Simulation summary

r2SCAN+rVV10 run on bare ruthenium(0001), reaction MoCl5 → MoCl4* + Cl* at a full inhibitor layer of acetic acid (bound by AcOH → C2H3O2* + ½ H2; 7.6 per nm²), 1.57 nm² periodic slab model (remark: not checked against measurements; the inhibitors move aside, over an unknown barrier) finished: apparent activation energy relative to the separated reactants = 0.56 eV, transition-state energy difference between the inhibited and uninhibited surfaces (inhibited − uninhibited, each at its best site) = 6.38 eV
optB88-vdW//r2SCAN+rVV10 run on amorphous Si3N4 surface with 4.3 NH2 nm⁻² and 4.3 NH nm⁻², reaction Mo(MeCp)(CO)2(NO) → Mo(MeCp)(CO)(NO)* + CO (Mo(MeCp)(CO)2(NO) = dicarbonyl(methylcyclopentadienyl)(nitrosyl)molybdenum) at a full inhibitor layer of acetylacetone (enol) (bound by Hacac + NH2* → C5H7O2* + NH3; 3.4 per nm²), 1.16 nm² periodic slab model (remark: not checked against measurements; from a constrained structure, not a true saddle; its edge-sharing tetrahedra may be unusually reactive; one patch of a glass that a learned potential made; the slab has a lower form) finished: apparent activation energy relative to the separated reactants = 3.92 eV, activation barrier from the adsorbed state = 4.74 eV, transition-state energy difference between the inhibited and uninhibited surfaces (inhibited − uninhibited, each at its best site) = 3.66 eV
rev-vdW-DF2//r2SCAN+rVV10 run on amorphous SiO2 with 4.1 OH per nm², reaction O-H* + HfI4 → O-HfI3* + HI, 1.45 nm² cell (remark: r2SCAN+rVV10 missed its lab check on barriers; one patch of a glass that a learned potential made; the slab has a lower form) finished: apparent activation energy relative to the separated reactants = -0.58 eV
optB88-vdW//r2SCAN+rVV10 run on amorphous Al2O3 film surface with an areal OH density of 7.2/nm², reaction O-[C3H9Si]* + HfCl4 → O-HfCl3* + [C3H9Si]Cl at a full inhibitor layer of (dimethylamino)trimethylsilane (bound by SiMe3(NMe2) + H* → SiC3H9* + C2H7N; 2.7 per nm²), less one molecule per cell,, 1.11 nm² periodic slab model (remark: not checked against measurements; one patch of a glass that a learned potential made; the slab has a lower form) finished: apparent activation energy relative to the separated reactants = -0.14 eV, activation barrier from the adsorbed state = 1.75 eV, reaction energy before product desorption, relative to the separated reactants = -1.50 eV, reaction energy between isolated reactants and isolated products = -0.52 eV
r2SCAN+rVV10 run on bare Cu(111), reaction MoO2Br2 → MoO2Br* + Br*, 0.88 nm² cell (remark: this method missed its lab check on barriers; a structure isn't fully relaxed; an unconfirmed saddle) finished: apparent activation energy relative to the separated reactants = -1.74 eV
rev-vdW-DF2//r2SCAN+rVV10 run on AlN(0001) with three NH2 and one NH3 per four surface Al atoms, reaction NH2* + butanal → N=C4H8* + H2O, 1.00 nm² periodic slab model (remark: r2SCAN+rVV10 missed its lab check on barriers; a higher saddle may lie on the way; a lower path may exist; other bonds change too; the polar slab has an unscreened field) finished: apparent activation energy relative to the separated reactants = 1.58 eV
HSE06-D3(BJ)//r2SCAN+rVV10 run on amorphous Ta2O5 film surface with an areal OH density of 4.7/nm², reaction O-H* + MoO2Cl2 → O-MoO2Cl* + HCl at a full inhibitor layer of aniline (bound by aniline + OH* → C6H6N* + H2O; 3.9 per nm²), less one molecule per cell,, 1.27 nm² periodic slab model (remark: not checked against measurements; one patch of a glass that a learned potential made; the slab has a lower form) finished: apparent activation energy relative to the separated reactants = -0.07 eV, activation barrier from the adsorbed state = 0.69 eV, transition-state energy difference between the inhibited and uninhibited surfaces (inhibited − uninhibited, each at its best site) = 1.31 eV, reaction energy before product desorption, relative to the separated reactants = -0.70 eV, reaction energy between isolated reactants and isolated products = -0.40 eV
optB88-vdW//r2SCAN+rVV10 run on amorphous HfO2 film surface with an areal OH density of 6.7/nm², reaction HfCl4 → HfCl3* + Cl* at a full inhibitor layer of methanesulfonic acid (bound by MeSO3H + OH* → CH3SO3* + H2O; 4.2 per nm²), less one molecule per cell,, 1.19 nm² periodic slab model (remark: not checked against measurements; one patch of a glass that a learned potential made; the reference layer relaxed to a lower form) finished: apparent activation energy relative to the separated reactants = -0.43 eV, activation barrier from the adsorbed state = 0.79 eV, transition-state energy difference between the inhibited and uninhibited surfaces (inhibited − uninhibited, each at its best site) = 1.58 eV